Simulation summary

When Al8Co4Cu3Ir (space group Pmm2, no. 25) is calculated with DFT-LDA, the average DOS within approximately ±0.4 eV of the Fermi level is 0.411 states/eV per atom and the highest spin moment of any atom is 0.004 μB.
We ran HISS on P substituting for B in Pd2B (space group Pnnm) (1 in 8) and found that its average DOS within approximately ±0.4 eV of the Fermi level is 0.181 states/eV per atom.
We ran HSE06 hybrid DFT on the Al_Ni defect in AgNi2Zr2 (space group P4/mbm, no. 127) (1/12 substitution) and found that its average DOS within approximately ±0.4 eV of the Fermi level is 0.588 states/eV per atom.
We ran HSE06 hybrid DFT on the Zn_Ni defect in Al3Ni2Sc (space group P6_3/mmc, no. 194) (1/16 substitution) and found that its average DOS within approximately ±0.4 eV of the Fermi level is 0.299 states/eV per atom.
We ran HSE06 hybrid DFT on the neutral Cu_i defect in Cu2HgS2SnTe2 (space group C2, no. 5) (cell size N_atoms = 32) (remark: doubtful: the average over energy may be far from the value at the Fermi level itself, and can even change the other way) and found that its average DOS within approximately ±0.4 eV of the Fermi level is 0.113 states/eV per atom.
When Hf4N3Si (space group P6_3/mmc, no. 194) is calculated with HSE06 hybrid DFT, the average DOS within approximately ±0.4 eV of the Fermi level is 0.306 states/eV per atom.
We ran AM05 on Hg substituting for Al in hcp Al (space group P63/mmc) (1 in 48) and found that its average DOS within approximately ±0.4 eV of the Fermi level is 0.429 states/eV per atom.
We ran DFT (PBEsol) on Al3Ir14Pt (space group Cmmm, no. 65) (middle dopant pair) and found that its average DOS within approximately ±0.4 eV of the Fermi level is 0.854 states/eV per atom and its energy of the pair relative to the two isolated defects is -0.006 eV.
We ran DFT (PBEsol) on Cu substituting for Pt (14-fold site) in Fe3Co3Pt2Ni2 (space group Pm) (1 in 6) and found that its average DOS within approximately ±0.4 eV of the Fermi level is 0.953 states/eV per atom, its spin polarization near E_F is -47.74 %, its cell spin magnetic moment is 45.28 μB and its highest spin moment of any atom is 2.800 μB.
When A15 Nb3Sn (space group Pm-3n) is calculated with r2SCAN meta-GGA, the average DOS within approximately ±0.4 eV of the Fermi level is 1.096 states/eV per atom.
We ran DFT-LDA on the S_O defect (site 2 of 4) in Bi3IrO7 (space group Cmcm, no. 63) (1/28 substitution) and found that its average DOS within approximately ±0.4 eV of the Fermi level is 0.349 states/eV per atom.
We ran DFT (PBEsol) on the Cd_Mg defect in AuMg2Zn3 (space group R-3m, no. 166) (1/8 substitution) and found that its average DOS within approximately ±0.4 eV of the Fermi level is 0.244 states/eV per atom.
We ran r2SCAN meta-GGA on the Ga_B defect (3-fold site) in B3Ru2 (space group P6_3/mmc, no. 194) (4.17% Ga-doped) and found that its average DOS within approximately ±0.4 eV of the Fermi level is 0.206 states/eV per atom.
When CsCl-type RuSi (space group Pm-3m, no. 221) is calculated with HSEsol, the average DOS within approximately ±0.4 eV of the Fermi level is 0.101 states/eV per atom.
We ran r²SCAN+D3(BJ) on A15 IrMo3 and found that its average DOS within approximately ±0.4 eV of the Fermi level is 1.035 states/eV per atom.
We ran HSE12s on the Zn_Ag defect in Ag2Au3In3 (space group P6_3/mcm, no. 193) (1/8 substitution) and found that its average DOS within approximately ±0.4 eV of the Fermi level is 0.247 states/eV per atom.